DFT results

HSE06@PBE run on ordered Mg₀.₅Zn₀.₅Te(112̄0) surface in #156, 6.6 Å film finished: electron affinity = 3.09 eV